Computed values

Compound  Case  Functional  RPA adsorption energy of F [eV]
(100)-oriented half-Heusler HfRhBi surface  sites: 1  the study of adsorption in the RPA (on RPBE's orbitals and r2SCAN's structures)  -1.98